Calculated properties

crystal; symmetry; case; method; remark; result
LaIrIn intermetallic; P63/mmc; (0001) face; RPBE; -; RPBE-calculated carbon adsorption energy ΔE_C* 2.55 eV
Rh7In3 intermetallic; C2/m; -; r2SCAN meta-GGA; -; mean atomic volume 15.4 A^3/atom
neodymium nickel oxide (Nd2NiO4); I4/mmm; neutral O vacancy (VO); r²SCAN+U; 4f moments left out; change in net magnetic moment per vacancy 0.00 Bohr magnetons
Os3Si4P3; Im-3m; -; r2SCAN meta-GGA; -; "mass per unit volume 8.78 g/cm³; E_coh 5.65 eV atom⁻¹"